First-principles data

Task: estimate the r2SCAN meta-GGA result for Cu2Ga2TeSe3 (C2).
Answer: V/N 23.1 Å³/atom

Q: What does r2SCAN meta-GGA give for Ag3Au7Zn2 (P2/m)?
A: The V/N is 17.6 Å³/atom.